{"compound": "monoclinic Pb2HgO2Cl2", "space_group": "C2/m", "system": "+2.4% isotropic strain within the (010) plane", "method": "DSH", "calculated band gap [eV]": 4.00}
{"compound": "monoclinic C2H4N2Te2", "space_group": "P21/c", "method": "HISS+SOC", "mean electron effective mass [electron masses]": 0.99}
{"compound": "monoclinic Mg2Hf2SnO8", "space_group": "C2/m", "method": "OFR2", "calculated band gap [eV]": 3.79}
{"compound": "hexagonal UGa", "space_group": "P-6m2", "method": "PBEsol+SOC", "remark": "doubtful", "largest spin moment on one atom [μB]": 0.040}
{"compound": "orthorhombic Cu5Al6", "space_group": "Immm", "method": "HSE12s", "calculated band gap [eV]": 0.00}
{"compound": "trigonal TiVSn2S8", "space_group": "P-3m1", "method": "rVV10", "lowest optical phonon at the zone centre (negative if imaginary) [cm⁻¹]": -173.5}
{"compound": "tetragonal InGa2AlP4", "space_group": "I-4", "method": "hybrid DFT (HSE06)", "density [g/cm³]": 3.902, "mean distance to the nearest neighbour [Å]": 2.387, "lattice constant a [Å]": 5.570, "lattice constant c [Å]": 11.11, "mean distance from the P site to its 4 nearest neighbours [Å]": 2.412}
{"compound": "TaTiNbW4Cr", "space_group": "R-3m", "system": "R-3m order with 100% unlike pairs", "method": "DFT-LDA", "remark": "doubtful: it includes the strain energy of another functional's geometry", "energy relative to the R3m order [meV/atom]": -0.686}
{"compound": "trigonal Ca3Au2Zn2Sb4", "space_group": "P-3m1", "system": "(0001) plane strained biaxially by +2.4%, remaining dimensions unchanged", "method": "DFT (PBEsol)", "density of states within about 0.4 eV of the Fermi level [states/eV per atom]": 0.140, "energy relative to the unstrained cell [meV/atom]": 13.49, "mean in-plane stress, positive in tension [GPa]": 3.595}
{"compound": "orthorhombic Mn2CuAu3", "space_group": "Cmmm", "method": "DFT (PBEsol)", "formation energy [eV per atom]": 0.01}
{"compound": "tetragonal Zr2RuGe2", "space_group": "P4/mbm", "system": "ε_[110] = +0.5%, uniaxial", "method": "DFT (PBEsol)", "calculated band gap [eV]": 0.00}
{"compound": "monoclinic KSbBr4", "space_group": "C2/m", "method": "SevenNet-0+D3(BJ) (machine-learned potential)", "formation energy [eV per atom]": -1.25}
{"compound": "InAl3N2Sb2", "space_group": "Cmm2", "method": "PET-OMAD-S (machine-learned potential)", "formation energy [eV per atom]": -0.33}
{"compound": "tetragonal Rb3NbO8", "space_group": "I-42m", "method": "PBEsol+DMFT", "largest lasting moment of a d shell in the paramagnet [μB]": 0.049, "largest instantaneous moment of a d shell [μB]": 1.301}
{"compound": "ZnIn2GeN4", "space_group": "I-42m", "method": "MACE-MPA-0+D3(BJ) (machine-learned potential)", "volume [Å³ per atom]": 13.4}
{"compound": "Ag2CdGeTe4", "space_group": "I-42m", "system": "-1.5% uniaxial strain along [100]", "method": "DFT (PBEsol)", "volume [Å³ per atom]": 31.2}